Relaxed structures from a DFT study of interstitial Be at the P core of the 90° Shockley partial in InP (F-43m)

They can include metastable forms and reference structures, such as a clean host or a free molecule. Learned potentials proposed many of the starting structures, and made any amorphous part.

The defect in the dipole's cell (BeIn288P288, charge +2), relaxed in r2SCAN:
577
Lattice="20.4103 -20.5032 0.021 22.9027 20.5032 -0.0398 0 0 16.707" pbc="T T T"
P 11.407 -10.676 0.023
P 21.134 -7.258 0.004
P 28.303 -7.251 0.002
In 8.952 -6.36 0.016
In 23.543 -6.404 0.003
In 30.711 -6.447 0.024
P 30.798 -3.871 0.013
P 37.699 -3.935 0
P 8.852 -3.808 0.015
P 23.681 -3.819 0.001
In 3.966 -2.974 0.006
In 26.088 -2.982 0.03
In 1.109 0.429 0.003
In 8.182 0.409 0.034
P 29.157 2.874 -0.003
P 36.872 2.929 -0.006
In 17.369 3.901 -0.012
P 17.438 6.442 -0.001
P 24.593 6.429 -0.017
P 31.851 6.355 0.043
In 34.306 7.246 -0.006
In 19.821 7.287 -0.015
P 12.648 9.787 -0.016
P 19.841 9.834 -0.002
P 27.052 9.836 -0.009
In 15.042 10.618 0.028
In 22.233 10.698 -0.016
In 29.473 10.696 0.006
P 22.185 13.252 -0.018
P 29.44 13.253 -0.015
In 17.396 14.02 -0.006
In 24.588 14.111 -0.023
In 19.646 17.49 -0.032
P 3.533 -0.438 0.066
P 15.011 13.168 0.087
In 14.537 0.592 0.193
In 31.898 3.795 0.153
In 33.207 -3.1 0.287
Be 27.123 1.907 0.51
P 33.948 -0.625 0.911
In 12.047 0.597 1.464
P 36.019 -0.635 1.748
P 12.752 -3.716 1.928
P 25.797 2.915 1.935
In 12.674 -6.293 2.03
P 30.095 -0.52 2.032
In 40.854 0.449 2.041
P 11.422 3.042 2.011
In 6.752 3.898 2.03
In 13.783 3.94 2.043
In 9.06 7.282 2.027
In 23.229 17.513 2.049
P 22.844 20.058 2.047
P 17.62 -17.507 2.09
In 20.035 -16.647 2.094
P 19.91 -14.093 2.093
P 27.079 -14.057 2.066
In 15.034 -13.263 2.099
In 22.318 -13.241 2.091
P 15.032 -10.687 2.094
P 22.283 -10.682 2.088
P 29.445 -10.674 2.075
In 31.858 -9.909 2.086
In 17.461 -9.828 2.095
In 24.682 -9.824 2.089
In 10.224 -9.75 2.119
P 31.849 -7.366 2.094
P 17.509 -7.262 2.1
P 24.718 -7.26 2.089
P 10.232 -7.17 2.103
In 19.933 -6.418 2.096
In 27.115 -6.422 2.083
P 20.076 -3.855 2.099
P 5.223 -3.812 2.106
P 27.239 -3.834 2.099
In 29.654 -3.065 2.105
In 36.528 -3.149 2.105
In 22.492 -3.006 2.097
In 7.647 -2.909 2.141
In 15.275 -2.929 2.058
P 22.869 -0.451 2.052
P 15.902 -0.442 2.114
In 25.277 0.333 2.12
In 4.782 0.434 2.131
In 18.269 0.424 2.101
P 4.388 2.979 2.07
P 18.503 2.98 2.077
In 35.564 3.731 2.08
In 20.881 3.864 2.07
P 35.503 6.32 2.072
P 20.998 6.413 2.077
P 13.837 6.474 2.079
P 28.245 6.469 2.08
In 16.239 7.261 2.088
In 23.386 7.29 2.07
P 16.245 9.805 2.112
P 23.437 9.841 2.076
P 30.709 9.841 2.098
In 18.632 10.661 2.089
In 25.843 10.708 2.079
P 18.588 13.212 2.092
P 25.813 13.264 2.07
In 20.973 14.085 2.074
In 28.229 14.135 2.077
P 20.842 16.64 2.057
In 34.232 -6.552 2.221
In 28.243 3.958 2.236
In 30.703 7.275 2.152
P 7.236 -0.373 2.252
P 33.028 2.872 2.275
P 34.177 -4.01 2.41
In 32.399 0.393 2.686
P 12.317 -0.416 3.854
In 28.845 0.427 4.039
In 37.1 0.424 3.996
In 11.643 -2.88 4.088
P 39.571 -0.44 4.057
P 14.921 2.971 4.116
P 22.102 2.975 4.133
P 7.871 3.108 4.141
In 39.292 3.84 4.132
In 10.261 3.941 4.11
P 24.632 6.405 4.13
P 10.251 6.485 4.117
P 24.44 16.651 4.142
In 19.645 17.523 4.134
P 21.224 -17.518 4.181
In 23.626 -16.66 4.183
P 16.273 -14.105 4.181
P 23.503 -14.105 4.179
In 25.898 -13.252 4.172
In 18.697 -13.249 4.18
P 11.423 -10.672 4.198
P 18.673 -10.689 4.178
P 25.85 -10.697 4.174
In 28.245 -9.872 4.167
In 13.839 -9.762 4.175
In 21.087 -9.838 4.178
P 21.134 -7.277 4.177
P 28.245 -7.321 4.173
P 13.859 -7.18 4.152
In 30.665 -6.61 4.19
In 16.308 -6.366 4.185
In 23.537 -6.419 4.18
In 9.033 -6.228 4.195
P 30.652 -4.082 4.18
P 23.679 -3.855 4.176
P 37.711 -3.909 4.207
P 16.424 -3.803 4.191
P 9.066 -3.625 4.199
In 3.941 -2.985 4.185
In 18.885 -2.973 4.185
In 26.082 -3.019 4.199
P 26.471 -0.466 4.178
P 3.539 -0.445 4.175
P 19.346 -0.438 4.233
In 1.137 0.435 4.152
In 14.712 0.4 4.192
In 21.762 0.425 4.203
P 29.395 2.937 4.245
P 36.846 2.967 4.154
In 17.304 3.83 4.157
In 24.494 3.86 4.192
P 17.404 6.387 4.174
In 12.649 7.285 4.166
In 19.792 7.253 4.166
In 27.036 7.314 4.192
In 34.324 7.251 4.172
P 12.639 9.825 4.173
P 19.827 9.805 4.172
P 27.08 9.869 4.166
In 15.048 10.607 4.208
In 22.219 10.68 4.165
In 29.506 10.749 4.182
P 22.177 13.234 4.161
P 29.51 13.323 4.16
In 17.398 14.038 4.187
In 24.577 14.098 4.157
P 31.888 6.363 4.255
P 15.03 13.147 4.264
In 8.357 0.59 4.38
In 31.894 3.793 4.368
In 32.943 -3.142 4.491
P 32.268 -0.648 5.145
In 10.841 0.592 5.651
P 30.181 -0.635 5.946
P 36.131 -0.506 6.138
In 40.825 0.432 6.148
In 29.59 -3.135 6.247
P 11.426 3.042 6.174
P 18.494 2.973 6.241
P 25.717 2.985 6.24
In 20.895 3.841 6.235
In 13.816 3.855 6.219
P 13.831 6.412 6.236
P 21.002 6.397 6.243
In 9.06 7.277 6.219
In 23.401 7.259 6.235
P 23.439 9.817 6.241
P 25.803 13.25 6.244
In 20.974 14.093 6.245
In 28.218 14.114 6.243
P 20.839 16.651 6.225
In 23.227 17.525 6.227
P 22.852 20.073 6.194
P 17.597 -17.519 6.263
In 20.018 -16.662 6.268
P 19.898 -14.105 6.271
P 27.077 -14.064 6.274
In 22.308 -13.255 6.269
In 15.079 -13.217 6.271
P 15.053 -10.653 6.258
P 22.273 -10.695 6.269
P 29.444 -10.676 6.259
In 31.851 -9.887 6.288
In 10.223 -9.755 6.285
In 17.48 -9.815 6.266
In 24.672 -9.838 6.262
P 17.527 -7.256 6.258
P 24.704 -7.281 6.268
P 31.847 -7.343 6.302
P 10.232 -7.173 6.28
In 27.107 -6.467 6.274
In 19.948 -6.411 6.265
In 12.672 -6.294 6.265
P 20.099 -3.853 6.258
P 27.199 -3.908 6.284
P 5.203 -3.84 6.264
P 12.74 -3.712 6.27
In 36.517 -3.055 6.278
In 22.516 -2.99 6.269
In 7.615 -2.915 6.265
In 15.243 -2.912 6.302
P 6.991 -0.429 6.315
P 22.952 -0.448 6.267
In 4.623 0.427 6.298
In 18.109 0.43 6.312
In 25.35 0.443 6.281
P 4.377 2.985 6.258
In 6.752 3.888 6.257
In 28.144 3.875 6.287
In 35.654 3.851 6.288
P 28.241 6.425 6.268
P 35.561 6.408 6.259
In 16.223 7.242 6.265
In 30.674 7.286 6.319
P 16.241 9.79 6.293
P 30.704 9.851 6.274
In 18.631 10.646 6.261
In 25.841 10.696 6.256
P 18.596 13.196 6.264
In 34.24 -6.542 6.367
P 15.655 -0.375 6.417
P 34.201 -3.995 6.487
P 33.233 2.941 6.454
In 33.863 0.464 6.831
P 10.573 -0.432 8.028
In 29.135 0.434 8.19
In 37.371 0.4 8.172
In 25.89 -13.205 8.347
In 28.274 -9.828 8.349
P 13.893 -7.227 8.329
P 16.481 -3.842 8.346
In 11.27 -2.898 8.261
P 19.363 -0.455 8.343
P 39.752 -0.457 8.281
P 26.653 -0.44 8.276
In 21.758 0.438 8.332
P 7.929 2.985 8.323
P 22.074 2.985 8.328
P 29.403 2.974 8.332
P 15.003 3.104 8.327
In 10.287 3.898 8.274
In 17.376 3.899 8.335
In 24.479 3.873 8.319
In 39.298 3.854 8.328
P 10.248 6.447 8.302
P 17.442 6.44 8.349
P 24.602 6.421 8.33
In 12.651 7.243 8.323
In 19.828 7.282 8.337
P 12.646 9.786 8.338
P 19.843 9.83 8.348
P 27.055 9.836 8.347
In 22.236 10.692 8.331
P 22.187 13.247 8.332
P 29.442 13.255 8.34
In 17.395 14.02 8.347
In 24.588 14.111 8.333
P 24.457 16.664 8.316
In 19.647 17.491 8.321
P 21.212 -17.521 8.36
In 23.611 -16.659 8.363
P 16.279 -14.091 8.364
P 23.506 -14.099 8.358
In 18.702 -13.238 8.362
P 11.419 -10.662 8.378
P 18.672 -10.677 8.359
P 25.869 -10.654 8.352
In 13.847 -9.794 8.354
In 21.087 -9.828 8.357
P 21.134 -7.265 8.358
P 28.304 -7.269 8.363
In 8.953 -6.358 8.371
In 16.333 -6.396 8.351
In 23.541 -6.409 8.357
In 30.704 -6.441 8.377
P 30.789 -3.869 8.366
P 37.701 -3.935 8.352
P 8.852 -3.806 8.369
P 23.694 -3.844 8.354
In 3.966 -2.973 8.361
In 18.922 -2.99 8.353
In 26.096 -2.97 8.357
P 3.532 -0.438 8.42
In 1.108 0.428 8.357
In 8.183 0.411 8.388
P 36.881 2.932 8.353
P 31.889 6.368 8.397
In 27.017 7.282 8.355
In 34.316 7.263 8.35
In 15.041 10.617 8.381
In 29.474 10.698 8.364
P 15.01 13.166 8.438
In 14.54 0.593 8.55
In 31.878 3.795 8.479
In 33.194 -3.096 8.638
P 33.947 -0.625 9.252
In 12.048 0.599 9.818
P 36.015 -0.634 10.099
P 12.752 -3.716 10.282
In 25.38 0.449 10.342
P 17.617 -17.508 10.45
P 19.908 -14.095 10.448
P 27.078 -14.057 10.421
In 22.316 -13.244 10.446
P 15.035 -10.685 10.448
P 22.282 -10.685 10.443
P 29.442 -10.673 10.439
In 31.856 -9.909 10.44
In 17.464 -9.824 10.449
In 24.681 -9.827 10.443
P 31.846 -7.368 10.445
P 24.719 -7.268 10.442
In 19.939 -6.409 10.446
In 27.117 -6.429 10.443
In 12.674 -6.293 10.384
P 27.232 -3.866 10.439
In 22.514 -2.974 10.432
In 29.628 -3.045 10.447
In 15.276 -2.928 10.412
P 30.07 -0.502 10.351
P 22.95 -0.432 10.409
In 40.851 0.448 10.394
P 4.388 2.979 10.425
P 11.424 3.044 10.363
P 18.5 2.979 10.425
P 25.708 2.994 10.388
In 35.556 3.729 10.437
In 28.156 3.841 10.424
In 6.752 3.898 10.385
In 13.787 3.94 10.393
In 20.882 3.857 10.415
P 35.509 6.322 10.425
P 21.003 6.41 10.427
P 28.245 6.401 10.432
P 13.84 6.474 10.431
In 9.059 7.284 10.385
In 16.243 7.259 10.439
In 23.394 7.294 10.415
P 23.437 9.846 10.425
In 18.635 10.659 10.439
In 25.846 10.709 10.433
P 18.589 13.21 10.444
P 25.814 13.265 10.424
In 20.974 14.083 10.424
In 28.229 14.136 10.431
P 20.842 16.638 10.41
In 23.228 17.513 10.403
P 22.841 20.058 10.401
In 20.032 -16.648 10.451
In 15.035 -13.261 10.453
In 10.219 -9.753 10.47
P 17.515 -7.258 10.454
P 10.232 -7.171 10.457
P 5.224 -3.811 10.461
P 20.095 -3.846 10.451
In 36.528 -3.147 10.455
In 7.647 -2.908 10.495
P 15.905 -0.442 10.47
In 4.783 0.434 10.485
In 18.275 0.422 10.459
In 30.679 7.256 10.484
P 16.247 9.804 10.464
P 30.708 9.83 10.45
In 34.23 -6.557 10.572
P 7.236 -0.372 10.606
P 33.039 2.889 10.614
P 34.18 -4.016 10.752
In 32.375 0.419 10.986
P 12.316 -0.416 12.207
In 37.093 0.425 12.346
In 11.642 -2.881 12.441
P 39.566 -0.44 12.411
In 28.835 0.448 12.355
In 24.46 3.887 12.439
P 21.226 -17.518 12.536
In 23.627 -16.658 12.538
P 16.271 -14.106 12.536
P 23.504 -14.103 12.534
In 18.695 -13.249 12.535
In 25.899 -13.25 12.527
P 11.421 -10.676 12.549
P 18.673 -10.688 12.533
P 25.851 -10.694 12.531
In 28.243 -9.862 12.532
In 13.836 -9.763 12.526
In 21.087 -9.836 12.531
P 21.136 -7.274 12.529
P 28.241 -7.309 12.546
P 13.86 -7.181 12.506
In 30.664 -6.61 12.539
In 16.309 -6.366 12.537
In 23.538 -6.41 12.523
In 9.032 -6.23 12.548
P 30.656 -4.081 12.512
P 16.43 -3.802 12.543
P 23.684 -3.848 12.519
In 3.94 -2.985 12.538
In 18.892 -2.968 12.529
In 26.079 -2.983 12.507
P 3.538 -0.444 12.529
P 26.463 -0.436 12.477
In 1.136 0.436 12.505
In 14.711 0.4 12.544
In 21.788 0.435 12.52
P 14.92 2.971 12.469
P 22.069 2.987 12.499
P 29.355 2.955 12.537
P 36.835 2.966 12.515
P 7.873 3.108 12.494
In 17.304 3.83 12.507
In 39.284 3.839 12.491
In 10.264 3.941 12.463
P 17.406 6.387 12.527
P 24.609 6.436 12.498
P 10.254 6.484 12.472
In 34.315 7.246 12.516
In 12.651 7.284 12.519
In 19.795 7.252 12.513
In 27.027 7.296 12.505
P 12.641 9.825 12.526
P 19.828 9.804 12.524
P 27.081 9.857 12.517
In 22.22 10.68 12.516
In 29.503 10.744 12.527
P 22.177 13.235 12.514
P 29.51 13.32 12.513
In 17.398 14.038 12.539
In 24.577 14.099 12.509
P 24.44 16.651 12.496
In 19.644 17.523 12.486
P 37.709 -3.909 12.558
P 9.066 -3.627 12.553
P 19.366 -0.436 12.587
P 31.88 6.358 12.595
In 15.051 10.606 12.56
P 15.031 13.147 12.615
In 8.357 0.591 12.734
In 31.851 3.787 12.683
In 32.953 -3.152 12.828
P 32.312 -0.65 13.45
In 10.842 0.591 14.005
P 30.223 -0.669 14.216
P 36.137 -0.505 14.495
In 40.824 0.432 14.5
P 11.428 3.04 14.527
P 25.645 3.027 14.547
In 28.076 3.877 14.542
P 22.851 20.074 14.547
P 17.598 -17.519 14.617
In 20.019 -16.66 14.622
P 19.9 -14.102 14.625
P 27.079 -14.063 14.628
In 15.07 -13.225 14.625
In 22.31 -13.25 14.623
P 15.047 -10.66 14.611
P 22.276 -10.688 14.622
P 29.447 -10.675 14.616
In 31.854 -9.886 14.641
In 10.219 -9.761 14.634
In 17.476 -9.818 14.619
In 24.675 -9.827 14.615
P 17.526 -7.257 14.611
P 24.705 -7.263 14.619
P 10.23 -7.179 14.633
In 19.948 -6.41 14.614
In 27.098 -6.422 14.635
In 12.671 -6.298 14.617
P 20.101 -3.851 14.608
P 5.203 -3.841 14.617
P 27.189 -3.832 14.635
P 12.739 -3.715 14.622
In 29.612 -3.162 14.591
In 36.518 -3.057 14.631
In 22.516 -2.982 14.6
In 7.614 -2.916 14.618
P 22.966 -0.441 14.612
In 25.35 0.483 14.555
P 4.38 2.985 14.612
P 18.477 2.974 14.603
In 20.87 3.848 14.581
In 35.623 3.84 14.645
In 6.754 3.889 14.61
In 13.817 3.856 14.572
P 13.833 6.412 14.589
P 20.994 6.403 14.602
P 28.227 6.419 14.609
P 35.545 6.397 14.61
In 16.225 7.242 14.617
In 9.062 7.277 14.573
In 23.387 7.278 14.584
In 30.66 7.279 14.647
P 16.242 9.79 14.647
P 23.433 9.831 14.603
P 30.699 9.843 14.624
In 18.632 10.646 14.612
In 25.841 10.694 14.6
P 18.596 13.196 14.617
P 25.803 13.248 14.596
In 20.974 14.093 14.598
In 28.218 14.113 14.594
P 20.838 16.652 14.578
In 23.226 17.525 14.581
P 31.849 -7.342 14.652
In 34.244 -6.543 14.72
In 15.242 -2.914 14.652
P 6.991 -0.43 14.668
In 4.623 0.428 14.651
In 18.108 0.429 14.653
P 34.201 -3.996 14.837
P 15.654 -0.377 14.768
P 33.171 2.919 14.803
In 33.866 0.451 15.188
P 10.572 -0.434 16.381
In 29.393 0.3 16.473
In 37.375 0.397 16.529
In 11.269 -2.899 16.613
P 39.755 -0.456 16.635
P 26.748 -0.211 16.638
In 10.289 3.895 16.627
In 24.432 3.896 16.619
P 21.215 -17.52 16.712
In 23.614 -16.657 16.715
P 16.277 -14.092 16.716
P 23.508 -14.096 16.711
In 18.701 -13.237 16.715
In 25.892 -13.201 16.7
P 18.673 -10.676 16.712
P 25.87 -10.647 16.704
In 13.839 -9.804 16.706
In 21.089 -9.824 16.71
In 28.273 -9.818 16.699
P 13.888 -7.234 16.682
In 16.329 -6.401 16.703
P 16.478 -3.846 16.698
In 18.917 -2.993 16.7
P 19.354 -0.456 16.692
In 21.742 0.442 16.65
P 7.93 2.984 16.676
P 22.053 2.987 16.684
P 14.998 3.104 16.685
In 39.294 3.854 16.678
P 10.251 6.444 16.654
In 12.652 7.244 16.676
In 27.004 7.287 16.68
P 24.457 16.664 16.668
